formula  system  functional  remark  binding energy Eb of the zinc 2p3/2 level with respect to the vacuum level of the surface without adsorbates (calibrated to one measured line) [eV]
unfunctionalized (101̄0) face of ZnO in the wurtzite structure  surface Zn atom (bonded to H and 3 O; 0.1 Å above the adsorbate-free surface's top heavy atom) beside reacted Si2H6 (split into H4Si2 (on O and Zn) and 2 × H (on Zn)), surface coverage 0.75 nm⁻²  PBEsol ΔSCF on r2SCAN+rVV10 geometries  its lab check passed, but had no case like this; its calibration, in a metal, may not carry over; other products may be lower  1026.87